compound  space group  system  method  remark  result
PuCl3  P63/m  (0001) surface, 10.4 Å film  DFT-PBEsol  doubtful  density of states within about 0.2 eV of the Fermi energy 2.248 states/eV per atom; spin polarization ratio near the Fermi energy 100 %
Ag4Al (110) surface  No. 87  13.5 Å thick film  DFT-PBEsol  -  density of states within about 0.2 eV of the Fermi energy 0.316 states/eV per atom
LaAg3Zn2 (10-10) surface  No. 194  11.8 Å thick film  r2SCAN+SOC  -  density of states within about 0.2 eV of the Fermi energy 0.465 states/eV per atom
Ni2AuZn  -  film with its surfaces parallel to the (100) planes, thickness t ≈ 8 Å (ordered-cell indices), Ag substitution at the outermost Au sites  DFT-r2SCAN  doubtful: the cells may be in different spin or electronic states, so their differences needn't come from the stated change  density of states within about 0.2 eV of the Fermi energy 0.688 states/eV per atom
ZrTiCu (100) surface  No. 129  6.1 Å thick film  DFT-r2SCAN  -  density of states within about 0.2 eV of the Fermi energy 1.217 states/eV per atom
Ag7Al3  P-1  (001) surface, 14.0 Å film  N12  -  density of states within about 0.2 eV of the Fermi energy 0.340 states/eV per atom
Nb8Ge (010) surface  No. 69  9.7 Å thick film  DFT-r2SCAN  -  density of states within about 0.2 eV of the Fermi energy 0.987 states/eV per atom
PtNi5  P4/mmm  (110) surface, 10.9 Å film  DFT-PBEsol  -  density of states within about 0.2 eV of the Fermi energy 1.598 states/eV per atom; spin polarization ratio near the Fermi energy -75.39 %; largest on-site spin moment 0.782 μ_B
Pd2AuGa2 (100) surface  No. 127  10.7 Å thick film  r2SCAN+SOC  doubtful  density of states within about 0.2 eV of the Fermi energy 0.442 states/eV per atom
IrCo3  No. 187  -  DFT-PBEsol  -  density of states within about 0.2 eV of the Fermi energy 1.212 states/eV per atom; spin polarization ratio near the Fermi energy -28.10 %; largest on-site spin moment 1.739 μ_B
Sc2InS (11-20) surface  No. 160  7.0 Å thick film  DFT-HSE06  -  density of states within about 0.2 eV of the Fermi energy 0.614 states/eV per atom
B2 ScPt (110) surface  No. 221  11.5 Å thick film  DFT-PBEsol  -  density of states within about 0.2 eV of the Fermi energy 0.587 states/eV per atom
Y3Zn2Si4 (001) surface  No. 12  15.7 Å thick film  DFT-HSE06  -  density of states within about 0.2 eV of the Fermi energy 0.290 states/eV per atom
Sc5AuCu4  No. 123  -  SCAN+rVV10  -  density of states within about 0.2 eV of the Fermi energy 0.645 states/eV per atom
UPt2Sn  No. 194  -  DFT (LDA)  -  density of states within about 0.2 eV of the Fermi energy 1.636 states/eV per atom; spin polarization ratio near the Fermi energy 40.83 %; largest on-site spin moment 1.027 μ_B
Mn2AlSi  -  film with its surfaces parallel to the (100) planes, thickness t ≈ 8 Å (ordered-cell indices), In substitution at the outermost Al sites  DFT (LDA)  -  density of states within about 0.2 eV of the Fermi energy 0.819 states/eV per atom; spin polarization ratio near the Fermi energy -10.44 %; largest on-site spin moment 2.438 μ_B
Y2RuCo (110) surface  No. 225  14.1 Å thick film  DFT-PBEsol  -  density of states within about 0.2 eV of the Fermi energy 0.949 states/eV per atom
Cu2InSn  Pmmn  -  DFT (LDA)  -  density of states within about 0.2 eV of the Fermi energy 0.345 states/eV per atom
CaRh2GaGe (100) surface  No. 129  4.1 Å thick film  vdW-DF  -  density of states within about 0.2 eV of the Fermi energy 0.524 states/eV per atom
BaRhIn2  -  film with its surfaces parallel to the (001) planes, ~8 Å thick, outermost In replaced by Ga  DFT (LDA)  -  density of states within about 0.2 eV of the Fermi energy 0.425 states/eV per atom
Ca2ScO3 (001) surface  No. 71  4.9 Å thick film  HSE03  -  density of states within about 0.2 eV of the Fermi energy 0.322 states/eV per atom
La4Bi2AsN2 (010) surface  No. 12  6.2 Å thick film  DFT-r2SCAN  -  density of states within about 0.2 eV of the Fermi energy 0.220 states/eV per atom
La2RhSe  R-3m  -  DFT-HSE06  -  density of states within about 0.2 eV of the Fermi energy 0.548 states/eV per atom; mean carrier speed at the Fermi energy 4.743 10⁵ m/s
MnFeGe (001) surface  No. 62  11.2 Å thick film  DFT-PBEsol  -  density of states within about 0.2 eV of the Fermi energy 0.603 states/eV per atom; spin polarization ratio near the Fermi energy -38.98 %; largest on-site spin moment 3.323 μ_B
SmNi2Sb2  No. 129  -  PBEsol+U+SOC  not the ground state  density of states within about 0.2 eV of the Fermi energy 0.741 states/eV per atom; largest on-site spin moment 5.636 μ_B; largest absolute orbital contribution to an atom's magnetic moment 1.804 μ_B
Mn6Ge2P  No. 189  -  DFT (LDA)  doubtful: the result may owe much to the strain of another method's geometry  density of states within about 0.2 eV of the Fermi energy 0.914 states/eV per atom; spin polarization ratio near the Fermi energy -35.76 %; largest on-site spin moment 3.098 μ_B
Au2AgIn2 (100) surface  No. 59  9.2 Å thick film  OFR2  -  density of states within about 0.2 eV of the Fermi energy 0.345 states/eV per atom
CaMg5Ag2  Immm  (010) surface, 4.3 Å film  DFT-HSE06  -  density of states within about 0.2 eV of the Fermi energy 0.710 states/eV per atom
MnFe3 (110) surface  No. 123  5.9 Å thick film  GAM  -  density of states within about 0.2 eV of the Fermi energy 1.054 states/eV per atom; spin polarization ratio near the Fermi energy -67.42 %; largest on-site spin moment 3.429 μ_B
Pt3Ag7 (110) surface  No. 25  9.2 Å thick film  vdW-DF-cx  doubtful  density of states within about 0.2 eV of the Fermi energy 0.531 states/eV per atom
NbAuAl (11-20) surface  No. 187  8.7 Å thick film  r2SCAN+D3(BJ)+SOC  -  density of states within about 0.2 eV of the Fermi energy 0.480 states/eV per atom
YCu4  I4/mmm  (001) surface, 6.7 Å film  DFT (LDA)  -  density of states within about 0.2 eV of the Fermi energy 0.393 states/eV per atom